formula  symmetry  case  functional  interatomic distance of the most elongated Mo-S neighbor pair at 0% strain in tension [angstrom]  interatomic distance of the most elongated Mo-S neighbor pair at 1% strain in tension [angstrom]  interatomic distance of the most elongated Mo-S neighbor pair at 2.5% strain in tension [angstrom]  interatomic distance of the most elongated Mo-S neighbor pair at 5% strain in tension [angstrom]  interatomic distance of the most elongated Mo-S neighbor pair at 7.5% strain in tension [angstrom]  interatomic distance of the most elongated Mo-S neighbor pair at 8.8% strain in tension [angstrom]
MoS2  P63/mmc  2H polytype, in tension along [0001], other stresses relaxed  r2SCAN+rVV10  2.404  2.404  2.404  2.405  2.405  2.405